With HSE06 ΔSCF on r2SCAN geometries, we obtain for Te on Si's site in diamond cubic Si (Fd-3m) (charge 0, atom: Si with 3 Si at 2.34 Å and 1 Te at 2.64 Å, 2.6 Å from the defect) (remark: such values missed their lab check; one k-point can split like atoms by about 0.3 eV; the frozen core may make Si's shifts 10 to 20% too large; less sure, as charge may have moved towards the hole) a core-level Si 2p binding-energy shift (relative to the perfect crystal) of 0.25 eV.